Calculated properties

Calculations on the band of the antisymmetric C-H stretch of CH2 bonded to C and N (the higher in wavenumber of 2 such; one mode per cell) at the reacting site after the step Hf(NEtMe)4 → Hf(NEtMe)3* + NEtMe* on clean p(2×2)-reconstructed Si(100) surface with asymmetric dimers (cell area 1.2 nm²) with GGA-PBEsol (remark: the product may have lower forms) yield a mean length of the stretching bonds of 1.111 Å.